C_Si–F complex near the interface between SiO₂ and the polar faces of 4H-SiC, 5.8 Å deep in 4H-SiC, interface 1, Si-face (0001) 4H-SiC/SiO₂ by HSE06 (remark: one site in one model; shallow levels aren't counted; includes a wider rearrangement of the stack) => favoured charge state with the Fermi energy at the 4H-SiC VBM 3 e, stable defect charge in the n-type limit (E_F = E_CBM) of 4H-SiC -1 e
amorphous SiO₂ surface at a coverage of 4.1 OH per nm², C atom (in C3H7O2V; bonded to H, O and 2 C) of the adsorbed product of the step O-H* + O-VO(OiPr)2* → (O)2VO(OiPr)* + iPrOH (earlier: VO(OiPr)3 binds at O-H and loses OiPr as iPrOH), coverage 0.69 × 10¹⁴ cm⁻² by r²SCAN on r²SCAN+rVV10 geometries (remark: one small patch, and a learned potential made the glass; the surface is metastable, as it has a lower form; the product may have lower forms) => ground-state Bader charge of C 0.43 e, C Bader charge (core-hole state, incl. hole charge) -0.57 e, change in adsorbate Bader electron population from the ground state to the core-hole state (overestimates electron transfer) 0.19
SiI₃CH₃* → CH₃* + SiI₃* on HfSi(210) (Si-term., b < c < a) by r²SCAN+rVV10//rev-vdW-DF2 (remark: not checked against measurements; an adsorbate has partly split) => reaction energy for separately adsorbed reactants and products 0.27 eV
anatase TiO₂ (I41/amd) doped with Si on 3.12% of the Ti sites (9.1×10²⁰ cm⁻³), periodically repeated neutral dopants, lattice constants fixed at the undoped r2SCAN values, no SOC by r²SCAN (remark: not checked against measurements; other states lie between the host-like edges) => theoretical gap between occupied and unoccupied bands of the doped supercell at the sampled k-points 2.466 eV
amorphous 3:1:1 indium-gallium-zinc oxide, Zn atom (neighbours O at 1.93, 2.06, 2.07 and 2.08 Å; nearest metal In at 3.06 Å; 3.12 Å from the defect) at an O vacancy holding one H (charge 0; as H on metal; the missing O was bonded to 2 In and 2 Zn; nearest metals Zn at 1.9 Å, In at 2.3 Å, In at 2.3 Å, Zn at 2.5 Å and Zn at 3.1 Å) by HSE06 on r²SCAN geometries (remark: not checked against measurements; a learned potential made the glass; it may ionize in a larger cell; the isotropic part lacks core polarization; this form is never the stable one in HSE06) => isotropic value of the ⁶⁷Zn hyperfine A tensor 82.0 MHz, zinc-67 principal hyperfine parameter A of smallest magnitude 78.0 MHz, principal value of A(⁶⁷Zn) with the second-largest magnitude 79.5 MHz, zinc-67 principal hyperfine parameter A of largest magnitude 88.6 MHz
hexagonal MoSi₂ (space group P6₂22), C40 phase, under uniaxial tensile stress along [0001] by r²SCAN (remark: treated as a metal, though r2SCAN gives it a small gap; past the first instability in r2SCAN) => volume change at 15% tensile strain 9.0 %, volume change at 17.5% tensile strain 10.9 %, volume change at 20% tensile strain 12.8 %, volume change at 22.5% tensile strain 14.8 %, volume change at 25% tensile strain 16.8 %, volume change at 27.5% tensile strain 18.8 %
clean Cu(111), surface Cu atom (bonded to 9 Cu, and to Cl of the adsorbate; level with the adsorbate-free surface's top heavy atom; one of 3 alike) beside the adsorbed product of the step BCl3 → BCl2* + Cl*, coverage 1.14 × 10¹⁴ cm⁻² by r²SCAN on r²SCAN+rVV10 geometries (remark: the product may have lower forms) => ground-state Bader charge of Cu 0.14 e, Cu Bader charge (core-hole state, incl. hole charge) 0.64 e
ferroelectric o-phase (Pca21) ZrO₂ (111) layer between two grounded Ru (0001) contacts, 6 cation planes thick, hcp Ru strained to fit the film, abrupt single-domain model, polarization counted from cubic fluorite, with 1/2 O added for each outermost cation at its top interface, polarized toward the top interface by r²SCAN+rVV10 (remark: not checked against measurements) => polarization along the film normal for the mid-film structure at zero electric field, with respect to cubic fluorite 39.4 μC/cm2, D (mid-film) 41.2 μC/cm2, out-of-plane strain at the film center relative to bulk with the same in-plane lattice parameters -0.1 %, mean out-of-plane polar cation–anion off-centring in the bulk material 0.17 Å
amorphous gallium zinc oxide with an atomic Ga:Zn ratio of 1:1, Ga atom (bonded to 4 O; 3.85 Å from the defect) at interstitial H (charge -1; as a hydroxyl; nearest metals Zn at 2.5 Å, Zn at 2.6 Å, Zn at 3.0 Å, Ga at 3.0 Å and Zn at 3.2 Å) by HSE06 on r²SCAN geometries (remark: such values missed their lab check; a learned potential made the glass; metals trap two of the electrons) => C_Q(⁷¹Ga) 6.7 MHz
amorphous InGaZnO4 of low density (5.24 g/cm³), O atom (neighbours Zn at 1.93 Å (which has 3 O), In at 2.11 Å (5 O), In at 2.14 Å (5 O); 3.42 Å from the defect) at an O vacancy (charge +2; the missing O was bonded to 2 Ga and 1 Zn; nearest metals Ga at 2.2 Å, Zn at 2.3 Å, Ga at 2.6 Å, Zn at 3.0 Å and Ga at 3.3 Å), 1 eV broadening, energy scale calibrated to ZnO's measured peak by r²SCAN with half a core hole (remark: such values missed their lab check; a learned potential made the glass; the structure isn't a minimum in HSE06; includes a lasting rearrangement of the glass) => X-ray absorption onset E_onset at the O K edge (0.25 Mb criterion) 530.60 eV, centre of gravity of the oxygen K-edge X-ray absorption spectrum over 528–548 eV 538.48 eV, energy of the 1st of 4 peaks in the oxygen K-edge X-ray absorption spectrum 532.3 eV, E_peak (O K-edge XAS, 2nd of 4 peaks) 534.4 eV, oxygen K-edge NEXAFS peak position (3rd peak out of 4) 537.3 eV, energy of the 4th of 4 peaks in the oxygen K-edge X-ray absorption spectrum 541.1 eV
clean a-Al₂O₃ slab, Al atom (bonded to 3 C, and to O of the surface) of intact adsorbed AlMe3, coverage 0.90 × 10¹⁴ cm⁻² by r²SCAN+rVV10 (remark: one small patch, and a learned potential made the glass; at best metastable, as a reacted form is lower) => shortest Al-C bond distance 1.95 Å, longest Al–C bond 2.26 Å, adsorbate–substrate bond distance d(Al–O) 1.80 Å, z coordinate relative to the highest non-hydrogen atom of the slab without adsorbate 1.8 Å
h-BN, B–Si complex (B_N–Si_B), at the measured lattice, charge -1, atom: N with 2 B at 1.42 to 1.44 Å and 1 Si at 1.69 Å, 1.7 Å from the defect by HSE06 ΔSCF on r²SCAN geometries (remark: such values missed their lab check) => N 1s core-level binding energy shift from the defect-free crystal -1.19 eV